Calculated properties

According to PBEsol, Y$_{10}$BC [#12] has an average distance from C to its 6 nearest neighbors of 2.441 Å and an average distance from B to its 6 nearest neighbors of 2.544 Å. At the r²SCAN level, Nb$_{4}$C$_{3}$N [#42] shows an average distance from C to its 6 nearest neighbors of 2.259 Å. According to r²SCAN, Ta2Nb2W4BC3 [Cm] has an average distance from C to its 6 nearest neighbors of 2.162 Å and an average distance from B to its 6 nearest neighbors of 2.168 Å.